DFT results

DFT-r2SCAN gives vacancy-mediated migration of Pd in IrSi in Pnma, #62 (on Ir's site, paired with a vacancy of Ir, axes b < a < c) (remark: this method missed its lab check; an upper bound) an E$_{a}$ for diffusion at constant c$_{v}$ of 3.10 eV.
optB86b-vdW on r²SCAN geometries gives vacancy-mediated migration of La in NiAl in Pm$\bar{3}$m, #221 (on Ni's site, paired with a vacancy of Ni) (remark: the same calculation in r2SCAN missed its lab check; may not be converged with the cell's size) an E$_{a}$ for diffusion at constant c$_{v}$ of 1.26 eV.
PBEsol on r²SCAN geometries predicts that vacancy-mediated migration of Sb in TaC in Fm$\bar{3}$m, #225 (on C's site, paired with a vacancy of C) (remark: the same calculation in r2SCAN missed its lab check; may not be converged with the cell's size) has an E$_{a}$ for diffusion at constant c$_{v}$ of 3.43 eV.
DFT-r2SCAN predicts that Ir migration by the vacancy mechanism in ZrSi2 in Cmcm (on Si's site, paired with a vacancy of Si, axes c < a < b) (remark: this method missed its lab check) has an E$_{a}$ for diffusion at constant c$_{v}$ of 1.75 eV.
RPBE on r²SCAN geometries gives vacancy-mediated migration of Os in TiC in Fm$\bar{3}$m, #225 (on C's site, paired with a vacancy of C) (remark: the same calculation in r2SCAN missed its lab check; an upper bound) an E$_{a}$ for diffusion at constant c$_{v}$ of 0.98 eV.
PBEsol on r²SCAN geometries predicts that vacancy-mediated Rh diffusion on the N sublattice in TiTaN$_{2}$ in I4$_{1}$/amd, #141 (an ordered alloy) (remark: the same calculation in r2SCAN missed its lab check) has an E$_{a}$ for diffusion at constant c$_{v}$ of 2.05 eV.
optB86b-vdW on r²SCAN geometries predicts that vacancy-mediated migration of Na in RuSi in Pm$\bar{3}$m, #221 (on Si's site, paired with a vacancy of Si) (remark: the same calculation in r2SCAN missed its lab check; may not be converged with the cell's size) has an E$_{a}$ for diffusion at constant c$_{v}$ of 2.50 eV.
RPBE on r²SCAN geometries predicts that vacancy-mediated migration of Nb in Ru$_{2}$Al$_{3}$ in I4/mmm, #139 (starting from Nb on Ru's site and a vacancy of Ru, whose lowest pair has Nb moved to Al's site) (remark: the same calculation in r2SCAN missed its lab check; an upper bound) has an E$_{a}$ for diffusion at constant c$_{v}$ of 2.75 eV.